{"formula": "Ca5Pt4 intermetallic", "sg": "C2/m", "case": "(001) biaxial strain, ε∥ = +2.25%, ε⊥ = 0", "xc": "r2SCAN-L", "remark": "doubtful: the k-mesh, or the interpolation on it, may be too coarse", "density of states within about 0.2 eV of the Fermi level [states/eV per atom]": 0.286}
{"formula": "A15 V3Au", "sg": "Pm-3n", "case": "-0.75% biaxial strain in the (111) plane", "xc": "HSE06", "density of states within about 0.2 eV of the Fermi level [states/eV per atom]": 0.594}
{"formula": "tetrataenite (FeNi)", "measured": "Fe0.5Ni0.5 (alloy, Fm-3m): ordered moment 2.54 μB (single crystal, for Fe, 300 K, disordered, neutron scattering)", "xc": "MS-B86bl", "density of states within about 0.2 eV of the Fermi level [states/eV per atom]": 0.616, "mean Fermi velocity [10⁵ m/s]": 5.042, "spin polarisation near the Fermi level [%]": -50.52, "largest spin moment on one atom [μB]": 2.787}
{"formula": "B2 SnTe", "xc": "v2-sregTM", "density of states within about 0.2 eV of the Fermi level [states/eV per atom]": 0.696, "mean Fermi velocity [10⁵ m/s]": 7.196}
{"formula": "NaYZn2Ga2 intermetallic", "sg": "P-3m1", "xc": "LDA", "density of states within about 0.2 eV of the Fermi level [states/eV per atom]": 0.293}
{"formula": "Sc2CoPb intermetallic", "sg": "P4/mmm", "xc": "HSE06", "remark": "doubtful", "density of states within about 0.2 eV of the Fermi level [states/eV per atom]": 0.471, "largest spin moment on one atom [μB]": 1.633}
{"formula": "NiSrBaSbO6", "sg": "F-43m", "case": "+2% (001) biaxial strain", "xc": "SCAN+rVV10", "density of states within about 0.2 eV of the Fermi level [states/eV per atom]": 0.172}
{"formula": "Ca6Al2O (calcium aluminum oxide)", "sg": "Fm-3m", "case": "fixed Ca6In2O cell", "xc": "r2SCAN+D3(BJ)-ATM", "density of states within about 0.2 eV of the Fermi level [states/eV per atom]": 1.010}
{"formula": "NbW5Mo intermetallic", "sg": "Fmm2", "case": "+1.5% (001) biaxial strain", "xc": "r2SCAN", "density of states within about 0.2 eV of the Fermi level [states/eV per atom]": 0.399, "energy relative to the unstrained cell [meV/atom]": 10.74, "mean in-plane stress, positive in tension [GPa]": 6.941}
{"formula": "TiPt2CoGe2 (titanium platinum cobalt germanide)", "sg": "P-6m2", "case": "at 9 GPa", "xc": "HSE06", "density of states within about 0.2 eV of the Fermi level [states/eV per atom]": 0.347, "spin polarisation near the Fermi level [%]": 7.30, "largest spin moment on one atom [μB]": 1.884}
{"formula": "Gd4PtHg2Ga intermetallic", "sg": "Pmmm", "case": "under uniaxial strain of -2.25% in the [010] direction", "xc": "HSE06", "density of states within about 0.2 eV of the Fermi level [states/eV per atom]": 0.581, "spin polarisation near the Fermi level [%]": 28.92, "largest spin moment on one atom [μB]": 7.188, "energy relative to the unstrained cell [meV/atom]": 2.066, "uniaxial stress, positive in tension [GPa]": -0.776}
{"formula": "MgHf4InC2", "sg": "P-6m2", "xc": "v2-sregTM", "density of states within about 0.2 eV of the Fermi level [states/eV per atom]": 0.491}
{"formula": "Al3NiLuLa2Ge2", "sg": "Amm2", "xc": "r2SCAN", "density of states within about 0.2 eV of the Fermi level [states/eV per atom]": 0.460}
{"formula": "CuPtNi2Al2", "sg": "Amm2", "xc": "HSE06", "density of states within about 0.2 eV of the Fermi level [states/eV per atom]": 0.293}
{"formula": "In4SbSe3", "sg": "I4/mmm", "case": "+0.5% (001) biaxial strain", "xc": "MS-PBEl", "density of states within about 0.2 eV of the Fermi level [states/eV per atom]": 0.361}
{"formula": "InBi intermetallic", "sg": "Fm-3m", "xc": "rSCAN", "density of states within about 0.2 eV of the Fermi level [states/eV per atom]": 0.633, "mean Fermi velocity [10⁵ m/s]": 10.77}
{"formula": "LiRhSi2 (lithium rhodium silicide)", "sg": "P4/nmm", "xc": "LDA", "density of states within about 0.2 eV of the Fermi level [states/eV per atom]": 0.273}
{"formula": "Ni2Te (nickel telluride)", "sg": "Cmcm", "xc": "vdW-DF2", "density of states within about 0.2 eV of the Fermi level [states/eV per atom]": 1.335}
{"formula": "Rh3NiAl6 intermetallic", "sg": "Amm2", "case": "at 8 GPa", "xc": "PBEsol", "density of states within about 0.2 eV of the Fermi level [states/eV per atom]": 0.431}
{"formula": "beta-MoGe2", "case": "-2.4% (100) biaxial strain", "xc": "SG4", "density of states within about 0.2 eV of the Fermi level [states/eV per atom]": 0.204, "mean Fermi velocity [10⁵ m/s]": 4.034, "energy relative to the unstrained cell [meV/atom]": 22.38, "mean in-plane stress, positive in tension [GPa]": -10.38}
{"formula": "Co3Si (cobalt silicide)", "sg": "Cmcm", "xc": "SOGGA11", "density of states within about 0.2 eV of the Fermi level [states/eV per atom]": 0.809, "spin polarisation near the Fermi level [%]": -36.37, "largest spin moment on one atom [μB]": 1.575}
{"formula": "Ti", "sg": "Pm-3n", "xc": "AM05", "density of states within about 0.2 eV of the Fermi level [states/eV per atom]": 2.390, "spin polarisation near the Fermi level [%]": -21.88, "largest spin moment on one atom [μB]": 0.381}
{"formula": "SrAuSn2", "sg": "Cmcm", "case": "+1% uniaxial strain along [100]", "xc": "r2SCAN", "density of states within about 0.2 eV of the Fermi level [states/eV per atom]": 0.310, "energy relative to the unstrained cell [meV/atom]": 0.348, "uniaxial stress, positive in tension [GPa]": 0.433}
{"formula": "MnAu4Mg3 intermetallic", "sg": "I4/mmm", "xc": "WC", "density of states within about 0.2 eV of the Fermi level [states/eV per atom]": 0.335, "spin polarisation near the Fermi level [%]": -12.23, "largest spin moment on one atom [μB]": 3.890}
{"formula": "VCoGe2 (vanadium cobalt germanide)", "sg": "P4/nmm", "case": "-0.5% (001) biaxial strain", "xc": "optB88-vdW", "density of states within about 0.2 eV of the Fermi level [states/eV per atom]": 0.804, "energy relative to the unstrained cell [meV/atom]": 0.571, "mean in-plane stress, positive in tension [GPa]": -1.351}
{"formula": "Ti2YS4I", "sg": "P4/mmm", "case": "(001) biaxial strain, ε∥ = -3%, ε⊥ = 0", "xc": "r2SCAN", "density of states within about 0.2 eV of the Fermi level [states/eV per atom]": 0.579, "energy relative to the unstrained cell [meV/atom]": 35.38, "mean in-plane stress, positive in tension [GPa]": -7.625}
{"formula": "FeBaGeO6", "sg": "P312", "xc": "PBEsol", "density of states within about 0.2 eV of the Fermi level [states/eV per atom]": 0.434, "spin polarisation near the Fermi level [%]": 76.91, "largest spin moment on one atom [μB]": 1.726}
{"formula": "TiCr2", "sg": "Fd-3m", "xc": "TPSS", "remark": "doubtful: the k-mesh, or the interpolation on it, may be too coarse", "density of states within about 0.2 eV of the Fermi level [states/eV per atom]": 0.557}
{"formula": "BaCuGa3 intermetallic", "sg": "I4mm", "case": "(001) biaxial strain, ε∥ = +2.4%, ε⊥ = 0", "xc": "TASK", "density of states within about 0.2 eV of the Fermi level [states/eV per atom]": 0.372}
{"formula": "Ti3V2 intermetallic", "sg": "R-3m", "xc": "r2SCAN+rVV10", "density of states within about 0.2 eV of the Fermi level [states/eV per atom]": 1.517}
{"formula": "MoReS4", "case": "sheet", "xc": "LDA", "density of states within about 0.2 eV of the Fermi level [states/eV per atom]": 0.587}
{"formula": "D019 Co3Mo", "case": "under uniaxial strain of -3% in the [1-100] direction", "xc": "TM", "density of states within about 0.2 eV of the Fermi level [states/eV per atom]": 0.682, "spin polarisation near the Fermi level [%]": -3.88, "largest spin moment on one atom [μB]": 0.468}